Simulation summary

a mean-field microkinetic model on RPBE//rev-vdW-DF2 (worse than guessing on published processes) predicts that thermal ALD of Ru on Ru(0001) from Ru(dmbd)(CO)3, then HCHO (doses: 10 Pa for 2 s then 100 Pa for 10 s, with 5 s purges, dmbd: 2,3-dimethylbutadiene) (remark: this model missed its lab check; the model has no sink for the precursor's carbon, so any that stays limits growth; no growth of Ru, with solid C favoured; that may be false, as this functional puts deposition too far uphill) has a net per-cycle Ru growth at 300 °C of 0.0065 atoms/nm².